First-principles data

HSE06-D3(BJ)//r2SCAN+rVV10 predicts that the reaction O-H* + Ru(PhEt)(Et-chd) → O-Ru(PhEt)(Et-chd·H)* (Ru(PhEt)(Et-chd) = (1-ethyl-1,4-cyclohexadiene)(ethylbenzene)ruthenium) at a full inhibitor layer of butylphosphonic acid (bound by BuPO3H2 + OH* → PC4H10O3* + H2O; 3.4 per nm²) on amorphous SiO2 surface bearing 4.1 OH groups per nm² (in-plane cell area 1.45 nm²) (remark: not checked against measurements; a structure isn't fully relaxed; from a constrained structure, not a true saddle; one patch of a glass that a learned potential made; the slab has a lower form) has an energy of the transition state with respect to the separated reactants of 5.82 eV, an activation energy Ea referenced to the adsorbed state of 6.79 eV and a change in transition-state energy on inhibition, inhibited minus uninhibited, most favourable site on each surface of 6.63 eV.